- tetragonal Li2FeNiO4 (I-4m2, #119), Fe(Li)^0 center (site 1 of 2), 32-site supercell, all Δμ = 0 relative to the elemental phases: LDA defect formation enthalpy ΔHf 2.51 eV
- cubic perovskite KTO, V(O)^0 center, 40-site supercell, all Δμ = 0 relative to the elemental phases: MACE-MPA-0 (machine-learned potential) defect formation enthalpy ΔHf 5.41 eV